Computed values

Crystal  Space group  Method  Electron effective mass along an axis tilted 19 degrees from [1−10] [mₑ]  Electron effective mass along an axis tilted 5 degrees from [110] [mₑ]
C18H18N2O8  P-1  r2SCAN+rVV10  0.89  2.6